{"formula": "amorphous InGaZnO₄", "case": "O atom (bonded to 1 In, 1 Ga and 2 Zn; 2.92 Å from the defect) at an O vacancy (charge 0; the missing O was bonded to 3 In and 1 Zn; nearest metals In at 1.5 Å, In at 2.0 Å, In at 2.4 Å, Zn at 2.5 Å and Zn at 3.1 Å)", "xc": "HSE06 on r2SCAN geometries", "remark": "such values missed their lab check; a learned potential made the glass", "¹⁷O quadrupolar coupling constant C_Q [MHz]": 2.91}
{"formula": "V_O in Pt(111)/a-SiO₂/Pt(111)", "case": "8.5 Å from the electrode's outer plane at interface 1, in the amorphous SiO2, at a site bonded to 2 Si, 9.9×10¹³ per cm²", "xc": "LAK", "remark": "one site in one model; includes a wider rearrangement of the stack; run without spin; not checked against measurements", "E_f at the electrode's EF (O₂ molecule reference) [eV]": 5.10, "ΔE_scav for O from this site to an interstitial position in the bulk-like part of the electrode (< 0 favourable) [eV]": 5.64, "energy to move O from this site to the nearer interface (negative if favorable) [eV]": 3.51}